DFT results

formula & space group & method & bulk modulus [GPa] \\
\hline
Si3GeCSn & P1 & PET-OMat-S (machine-learned potential) & 90 \\